First-principles data

With DFT-PBE, we obtain for an O atom occupying a H lattice site (O$_{H}$) in BaGa$_{2}$H$_{2}$ (P$\bar{3}$m1, #164) (1 in 12) a density of electronic states g(E) within roughly 0.4 eV on either side of the Fermi level of 0.103 states/eV per atom.
Calculations on Sb substituting for Si (site 2 of 4) in Ir2PtNiSi4 (Pm) (1 in 16) with vdW-DF2 yield a density of electronic states g(E) within roughly 0.4 eV on either side of the Fermi level of 0.266 states/eV per atom.